At the r2SCAN+rVV10 level, C5H10ErNO8 [P21] shows an occupation n_2p per C atom of 2.2, a carbon 2p band centre (filled states only, valence band top at zero) of -5.23 eV, an occupation n_2p per O atom of 4.7 and an oxygen 2p band centre (filled states only, valence band top at zero) of -2.74 eV.
According to r²SCAN, the In-Sn-Bi compound In15Sn4Bi [P4/mmm] has an occupation n_5p per Sn atom of 2.3, an occupied Sn 5p band center relative to the Fermi level of -3.02 eV, an occupation n_6s per Bi atom of 1.8, an occupied Bi 6s band center relative to the Fermi level of -10.65 eV, an occupation n_6p per Bi atom of 3.0 and an occupied Bi 6p band center relative to the Fermi level of -2.82 eV.